When BaSnF6(10-10) on top of Si(100) is calculated with r2SCAN+rVV10, the work of separation per unit area is 0.462 J/m2, the minimum distance across the interface d<sub>min</sub> is 1.78 Å and the interface dipole is -0.982 eV. When cubic ZnSe(100) with a tetragonal MnGa(001) overlayer is calculated with r2SCAN+rVV10 (remark: this method failed a lab check: work of separation), the work of separation per unit area is 1.78 J/m2.